Simulation summary

According to DFT (LDA), BaPbCa2SbBiS [I4mm] (remark: doubtful: the cell and its end members may not have kept one structure) has an enthalpy of mixing ΔH_mix from the I4mm end members Ba2Ca2SbBiS and Pb2Ca2SbBiS of -13.69 meV per atom.

At the rVV10 level, MgNiO3 [R-3] (remark: doubtful: it includes the strain energy of another functional's geometry) shows a ΔH_f of -1.7 eV atom⁻¹.

At the DFT (r2SCAN) level, a neutral Pd monovacancy (site 4 of 4) in MgHf2Pd9 [P4/mmm] (24-atom cell) shows an electronic density of states near the Fermi level (within about 0.4 eV) of 0.406 states/eV per atom.

At the DFT-PBEsol level, a (11-20) slab of Co3Zn [R-3m] (7.5 Å film) shows an E_surf of 2.3 J m⁻².

At the hybrid DFT (HSE06) level, the (110) surface of MnFe2Ge [F-43m] (7.9 Å film) (remark: doubtful) shows a vacuum work function of 4.6 eV.

At the DFT (r2SCAN) level, the (11-20) surface of Ge6SiC [R3m] (3.8 Å film) shows a conduction band minimum below the vacuum level of 4.4 eV.

According to DFT-PBEsol, a (11-20) slab of Sc2MnRh3 [P-3m1] (8.8 Å film) has a magnetic moment of 0.7 Bohr magnetons per atom.

According to DFT-PBEsol, substitutional Zn on the Li site in Li2VF6 [P4_2/mnm] (1 in 8) has a substitution energy of 2.1 eV.